First-principles data

When ZrNb3Si2Ge2 (Pmm2) is calculated with DFT-PBEsol, the ρ is 7.190 g/cc, the mean NN distance is 2.632 Å, the cell length a is 3.607 Å, the cell parameter along the b axis is 7.689 Å, the c is 4.758 Å and the mean distance between the niobium site and the 12 closest atoms is 2.892 Å.

We ran PET-MAD-S 1.6 (machine-learned potential) on WTiO4 (Cmmm) (+3% uniaxial strain along [001], other dimensions held) and found that its E_strain is 10.61 meV/atom and its uniaxial stress σ (positive in tension) is 9.998 GPa.

When ordered Zr₀.₂₅Ti₀.₇₅Si (Cc) (under biaxial strain of +0.75% in the (001) plane) is calculated with DFT-PBE, the DOS within ~0.4 eV of E_F is 0.418 states/eV per atom, the E_strain is 1.642 meV/atom and the half-trace of the in-plane stress tensor (compression negative) is 2.225 GPa.

We ran DFT (LDA) on NaAu3S2 (Fd-3m) and found that its mean atomic volume is 19.3 Å³/atom.

We ran vdW-DF on VTaNbC₃ (P3m1) (remark: doubtful: it includes the strain energy of another functional's geometry) and found that its formation energy is -0.61 eV/atom.

When Ta₆AuAg (Pm3̄) is calculated with EAM (force field), the VRH shear modulus G is 51.12 GPa, the aggregate Young's modulus Y (VRH) is 139.8 GPa, the second-order elastic constant C11 is 293.6 GPa, the second-order elastic constant C12 is 116.2 GPa and the second-order elastic constant C44 is 34.74 GPa.

We ran DFT (LDA) on Y₂Pt₂SiTe (R3m) (remark: doubtful: it includes the strain energy of another functional's geometry) and found that its formation energy is -1.10 eV/atom.

We ran rSCAN on a 2D slab of ZrSn₃S₈ (biaxially strained in plane by -1.2%) and found that its harmonic average of the effective mass of holes over crystal directions is 0.379 m_e.

We ran PBE+D3 on Rb₄Si₂GeCS₂ (Cm) (remark: doubtful) and found that its harmonic average of the effective mass of holes over crystal directions is 1.893 m_e.

We ran DFT-PBE on IrPtSi₂ (P2₁/m) (under biaxial strain of +1.5% in the (001) plane) and found that its cell length a is 5.555 Å, its cell parameter along the b axis is 3.633 Å, its c is 6.019 Å, its ρ is 12.12 g/cc, its mean NN distance is 2.428 Å and its minimum first-shell distance around Ir is 2.414 Å.

We ran DFT-PBE on BaCoFeAs₂ (I4̄m2) (under biaxial strain of +2% in the (001) plane) and found that its mean atomic volume is 20.2 Å³/atom.

When La2Zr2O7 (Fd-3m) is calculated with DFT-PBEsol, the calculated E_g is 3.86 eV.